Simulation summary

- TaRuCo in P63/mmc, hexagonal, (10-10) surface, d_slab = 3.6 Å: DFT-r2SCAN work function Φ 4.16 eV
- Ga2PSb in P1, Cd substituting for Ga (site 4 of 6), 1 in 12: DFT-r2SCAN ΔE_sub 0.98 eV
- Hf3PtAl3Ge2 in P-62m, hexagonal, (10-10) surface, d_slab = 5.9 Å: DFT-r2SCAN surface energy γ 1.40 J/m2
- Ta2WMo2Si3 in C2/c, neutral Mo-on-Si antisite (next to 4 Mo, 2 Si and 4 Ta), 32-atom cell: DFT-r2SCAN mean density of states in a window of roughly ±0.4 eV centred on EF 0.540 states/eV per atom